DFT results

Task: estimate the r2SCAN+rVV10 result for the ligand transfer F* + Al(CH3)3 → CH3* + AlF(CH3)2, which hands CH3 to the added Hf atom (originally bonded to 6 F) on HfF$_{4}$(100) carrying one additional HfF$_{4}$ formula unit (1.52 nm² surface cell).
Answer: C-Hf distance at the transition state (a bond that the reaction forms) 2.19 Å, Al-F distance at the transition state (a bond that the reaction forms) 2.86 Å, Al-C distance at the transition state (a bond that the reaction breaks) 3.46 Å, F-Hf distance at the transition state (a bond that the reaction breaks) 2.48 Å and lower bound on the transition state's imaginary frequency 36 cm-1